Computed values

r²SCAN run on tetragonal intermetallic HfTiIr6 (space group P4/mmm) finished: volume = 14.8 Å³ per atom
r²SCAN run on monoclinic lithium lead plutonium sulfide Li2Pb3PuS6 (space group C2/m) finished: formation energy = -1.15 eV per atom
HSE06 run on orthorhombic Ag2BiGeS4 (space group Pmn2_1) finished: calculated band gap with spin-orbit coupling = 0.00 eV
r2SCAN+rVV10 run on monoclinic Cs5OBr2 (space group C2) finished: nearest neighbours (Cs–O) = 2.75 Å, nearest neighbours (Cs–Br) = 3.58 Å
r2SCAN+U run on SrCoF4 (space group I4/mcm) finished: magnetic moment = 0.00 μB per atom
r²SCAN run on BaPr2CuO5 (space group P4/mbm) finished: electron effective mass = 8.90 electron masses
r2SCAN+rVV10 run on monoclinic rubidium bismuth plutonium sulfide Rb3Bi2PuS6 (space group C2/m) finished: electrons per atom (filled shells, Pu 5f) = 5.3, band centre from the valence band top (filled shells, Pu 5f) = -0.56 eV, electrons per atom (filled shells, S 3p) = 4.8, band centre from the valence band top (filled shells, S 3p) = -2.73 eV
r²SCAN run on monoclinic intermetallic Y2Ni2In3 (space group C2/m) finished: bulk modulus = 88 GPa
r²SCAN run on monoclinic PuSeF (space group P2_1/m) finished: magnetic moment = 0.00 μB per atom
r2SCAN+rVV10 run on triclinic CoAu2(CN)8·8H2O (space group P-1) finished: mean Bader basin volume (Co) = 8.9 Å³, mean Bader basin volume (Au) = 19.9 Å³, mean Bader basin volume (C) = 11.6 Å³, mean Bader basin volume (O) = 18.3 Å³, mean Bader basin volume (N) = 21.6 Å³, mean Bader basin volume (H) = 1.8 Å³
r²SCAN run on tetragonal intermetallic Ca2Pd3AuSn4 (space group P-4m2) finished: resistivity times mean free path along worst axis = 29.7 ×10⁻¹⁶ Ω m²
r²SCAN run on tetragonal intermetallic MnPt12Cu3 (space group P4/mmm) finished: states at the Fermi level = 0.78 per eV per atom